DFT-PBE run on BaAl2SnO6 (P4/mmm) finished: formation energy = -2.22 eV/atom
DFT-PBE run on Pd3Sb (I-4) (remark: doubtful: it includes the strain energy of another functional's geometry) finished: formation energy = -0.30 eV/atom
MS2 run on AgPd2AuSn2 (P3m1) (remark: doubtful: it includes the strain energy of another functional's geometry) finished: formation energy = -0.32 eV/atom
PBEsol+D3(BJ) run on HgCl (Fm-3m) finished: formation energy = -0.31 eV/atom; vs measured: HgCl (calomel, I4/mmm): formation enthalpy = -131.8 kJ/mol, or -0.683 eV/atom (298 K)
PET-OMat-S (machine-learned potential) run on Pb3Hg2S3Se2 (R3m) finished: formation energy = -0.30 eV/atom
PET-OMat-S (machine-learned potential) run on ordered W0.5Mo0.5SSe (Pm) (remark: doubtful: it includes the strain energy of another functional's geometry) finished: formation energy = -0.72 eV/atom
DFT-PBE run on ordered In0.5Ga0.5Se (R3m) (remark: doubtful: it includes the strain energy of another functional's geometry) finished: formation energy = -0.52 eV/atom
DFT-PBE run on ScPb2NbO6 (Pmm2) finished: formation energy = -2.28 eV/atom